Calculations on Pd at the coincidence interface of Ru(0001) with N-terminated TiN(111) (substituting on the most open Ru site, one solute atom per 1.01 nm², matched at 16:13 surface cells, rotated by 13.9°, TiN strained by 0.3% and 0.3%) with r²SCAN (remark: not checked against measurements; an idealized interface, with no sites tried inside the TiN) yield a segregation energy from a substitutional site in bulk Ru (negative if bound) of -0.16 eV.

With RPBE, we obtain for S at the (21-31) twin boundary in hcp Ru (one solute atom per 0.93 nm²) (remark: the same calculation in r2SCAN missed its lab check) a segregation energy from a substitutional site in bulk Ru (negative if bound) (most stable site) of -2.28 eV.